Simulation summary

Crystal & Symmetry & Case & Functional & Remark & Result \\
\hline
V3Fe2 & P4/mmm & (101) surface, 11.2 Å film & DFT (PBEsol) & doubtful: two programs disagree under PBEsol & net spin moment 0.07 μB per atom \\
TiMn2 & Fd-3m & neutral Ti vacancy, 24-atom cell & PBEsol+DMFT & - & largest persistent d-electron local moment in the paramagnet 0.857 μ_B; maximum equal-time d-shell moment 2.228 μ_B \\
SnGe & P2$_1$, no. 4 & neutral missing Sn atom (site 2 of 3), 24-atom cell, Sn-rich & HSE06 hybrid DFT & doubtful: it includes the strain energy of another functional's geometry & defect formation energy 2.18 eV \\
MnNiS$_4$ & - & sheet & HSE06 hybrid DFT & doubtful & theoretical maximum gap around the Fermi energy 0.825 eV; theoretical HOMO-LUMO gap 0.825 eV \\
(001)-oriented InAlSe$_2$ surface & C2/c, no. 15 & 22.1 Å film & DFT (PBEsol) & - & theoretical band gap 0.15 eV \\
(010)-oriented BaIn$_4$Sb$_2$ surface & C2/m, no. 12 & 12.7 Å film & r2SCAN meta-GGA & doubtful: it includes the strain energy of another functional's geometry & surface energy per unit area 0.37 J m-2 \\
Ga$_4$BP$_4$Sb & - & (11-20) film, about 8 Å thick (on the ordered crystal's own axes), with As for the outermost P & DFT (PBEsol) & - & electron affinity 4.33 eV \\
Fe$_2$Pt$_4$Ni$_3$ & C2/m, no. 12 & neutral Fe-on-Ni antisite (next to 4 Fe and 8 Pt), 36-atom cell & DFT (PBEsol) & - & DOS within ~0.4 eV of E$_F$ 1.041 states/eV per atom; DOS spin polarization near E$_F$ -32.18 %; cell spin magnetic moment 38.67 μ_B; largest local spin magnetic moment μ$_{spin}$ 3.023 μ_B \\
Ga8Te3Se5 & P3m1 & - & r²SCAN+rVV10 & doubtful: it includes the strain energy of another functional's geometry & ΔE$_f$ -0.54 eV/atom \\
ScPd2Zn3 & P6/mmm & Pt substituting for Pd, 8.33% Pt & r2SCAN meta-GGA & - & DOS within ~0.4 eV of E$_F$ 0.511 states/eV per atom \\
CsLaIn$_2$I$_6$ & R3, no. 146 & - & r2SCAN meta-GGA & - & cell parameter a 8.780 Å; c-axis lattice parameter 23.20 Å \\
TaRu3Ge2 & - & (101) film, about 11 Å thick (on the ordered crystal's own axes), with Pt for the outermost Ru & HSE06 hybrid DFT & - & work function φ 5.07 eV \\
Ni13Al3 & Amm2 & - & r2SCAN meta-GGA & - & DOS within ~0.4 eV of E$_F$ 1.022 states/eV per atom; DOS spin polarization near E$_F$ -54.03 %; largest local spin magnetic moment μ$_{spin}$ 0.532 μ_B \\
ZrP$_2$O$_6$F$_2$ & - & H substitutional on F in a sheet, 1 in 6 & r²SCAN+SOC & doubtful & electron affinity 2.91 eV \\
(11-20)-oriented Al$_4$N$_3$P surface & P3m1, no. 156 & 8.2 Å film & r2SCAN meta-GGA & - & electron affinity 3.19 eV \\
Ta$_4$Co$_3$IrGe$_4$ & R3m, no. 160 & - & MACE-MPA-0 (machine-learned potential) & - & mean atomic volume 16.8 A^3/atom \\
Mg$_2$Pt$_6$B & Fm-3m, no. 225 & neutral missing Mg atom, 36-atom cell, from the pure elements & rev-vdW-DF2 & doubtful: it includes the strain energy of another functional's geometry & defect formation energy 3.60 eV \\
(010)-oriented LaO$_2$ surface & Amm2, no. 38 & 5.6 Å film & DFT-LDA & - & theoretical band gap 2.02 eV \\
(110)-oriented Ir$_2$CuZn surface & P4mm, no. 99 & 3.8 Å film & DFT-LDA & doubtful: it includes the strain energy of another functional's geometry & surface energy per unit area 3.17 J m-2 \\
Au2Ag & Cmcm & - & DFT (PBEsol) & - & ΔE$_f$ -0.05 eV/atom \\
Zn$_2$TiO$_4$ & P4$_3$22, no. 95 & Ga substitutional on Ti, 1 in 4 & PBEsol+U & doubtful & cell spin magnetic moment 0.104 μ_B; largest local spin magnetic moment μ$_{spin}$ 0.026 μ_B \\
(110)-oriented CaLaPdAu surface & F-43m, no. 216 & 7.6 Å film & r2SCAN meta-GGA & - & work function φ 2.88 eV \\
Pt$_5$NiAs & Pmmm, no. 47 & P substitutional on As, 1 in 4 & DFT (PBEsol) & - & substitutional energy -0.74 eV \\
LaAuBi & P63/mmc & Pd substituting for Au, 1 in 12 & MS-PBEl & doubtful: it includes the strain energy of another functional's geometry & substitutional energy -0.04 eV \\
ReOCl$_4$ & I4, no. 79 & neutral missing Cl atom, 30-atom cell, from the pure elements & r2SCAN meta-GGA & doubtful: it includes the strain energy of another functional's geometry & defect formation energy 1.73 eV \\
Ba5Ta4O15 & P-3m1 & Gd substituting for Ba (site 1 of 3), 1 in 5 & DFT (PBEsol) & doubtful & cell spin magnetic moment 6.581 μ_B; largest local spin magnetic moment μ$_{spin}$ 6.684 μ_B \\
Cd2Zn2S3Se & Cm & - & MACE-MPA-0 (machine-learned potential) & - & ΔE$_f$ -0.70 eV/atom \\
Mg$_4$La$_2$IrRh & Amm2, no. 38 & - & DFT (PBEsol) & without LO-TO splitting & highest-frequency Γ mode without LO–TO splitting 270 cm^-1 \\
(11-20)-oriented SnGe$_3$Se$_3$Te surface & R3m, no. 160 & 8.1 Å film & DFT (PBEsol) & - & electron affinity 4.15 eV \\
ordered MoS0.5Se0.5Te & - & neutral point defect V_{Mo} (next to 1 S, 2 Se and 3 Te) in a sheet, 36-site supercell & DFT (PBEsol) & doubtful & work function φ 4.81 eV \\
Ru$_2$Ni$_3$Cu$_2$ & R-3m, no. 166 & - & MACE-MPA-0 (machine-learned potential) & - & ΔE$_f$ 0.15 eV/atom \\
Mg$_4$LaY & F-43m, no. 216 & Li substitutional on Mg, 1 in 32 & r²SCAN+SOC & - & DOS within ~0.4 eV of E$_F$ 0.922 states/eV per atom \\